Simulation summary

## (110) W$_{3}$Nb$_{2}$Ta surface [#123], film thickness 9.1 Å
r2SCAN+SOC results
E$_{surf}$: 2.94 J/m²

## PdAuSn [I4mm], (110) surface, 12.5 Å film
HSE12s results
remark: doubtful: it includes the strain energy of another functional's geometry
E$_{surf}$: 0.50 J/m²

## (010) Mo$_{4}$W$_{3}$Ta surface [#71], film thickness 8.9 Å
HISS results
remark: doubtful: it includes the strain energy of another functional's geometry
E$_{surf}$: 3.69 J/m²

## Ca4ZnO5 [I4], (100) surface, 11.0 Å film
HSE06 results
E$_{surf}$: 0.92 J/m²